Simulation summary

| Formula | Space group | Method | Remark | Formation energy [eV per atom] |
|---|---|---|---|---|
| magnesium ditelluride | Pnnm | DFT (LDA) | doubtful: it includes the strain energy of another functional's geometry | -0.52 |